Calculated properties

The hydrogen-calcium pair (H_i–Ca_Ga) in wurtzite gallium nitride [P63mc] was studied in HSE06, where its defect magnetic moment μ in the q = +1 state equals 1 Bohr magnetons and its defect magnetic moment μ in the q = 0 state equals 0 Bohr magnetons.

The carbon-gold pair (C_i–Au_Si) in diamond cubic silicon was studied in HSE06 (remark: Au_Si–C_i can rearrange into a lower defect), where its defect magnetic moment μ in the q = -2 state equals 1 Bohr magnetons.

Within HSE06, Ge on Si's site next to P on Si's site in 4H-SiC [P63mc] is found to have a defect magnetic moment μ in the q = +1 state of 0 Bohr magnetons.

The phosphorus-sodium pair (P_Te–Na_Cd) in zinc-blende cadmium telluride [F-43m] was studied in HSE06 (remark: the host may rearrange around Na_Cd–P_Te(0); a lower state of Na_Cd–P_Te(0) may be missing), where its defect magnetic moment μ in the q = 0 state equals 0 Bohr magnetons.